Computed values

HP-LaPdSn(10-10), 19.7 Å thick film | DFT (r2SCAN) | mean density of states in a window of roughly ±0.2 eV centred on E_F 0.426 states/eV per atom
Cu2GeSTe2 [Imm2], (100) surface, 8.3 Å film | r²SCAN+SOC (remark: doubtful: it includes the strain energy of another functional's geometry) | surface energy per unit area 0.33 J m⁻²
zirconium tantalum sulfide (Zr3TaS8) [R-3m, rhombohedral], freestanding sheet, 1 ML | r²SCAN+D3(BJ)-ATM | formation enthalpy -1.63 eV atom⁻¹
intermetallic ScIrGa(10-10) [P-62m, hexagonal], 18.2 Å thick film | DFT (r2SCAN) | surface energy per unit area 1.71 J m⁻²
intermetallic HfZrCrMn3 [R3m, rhombohedral] | DFT (LDA) | net magnetization 0.24 μB per atom
intermetallic YCo2In(001) [Pmma, orthorhombic], 14.1 Å thick film | HISS | calculated bandgap 0.00 eV
Mg2PdBi [P4/mmm], Zn substituting for Mg, 1 in 16 | DFT-PBEsol | mean density of states in a window of roughly ±0.4 eV centred on E_F 0.355 states/eV per atom
Ga6AsSb5 [C2], neutral F interstitial, 36-atom cell | hybrid DFT (HSE06) | calculated maximum gap around the Fermi energy 0.628 eV | calculated HOMO-LUMO energy gap ΔE_HL 0.000 eV